DFT results

MgRhAs (F-43m)
functional: r²SCAN
net moment: 0.00 μB/atom

PtGa (P6$_{3}$/mmc, hexagonal)
functional: r²SCAN
net moment: 0.00 μB/atom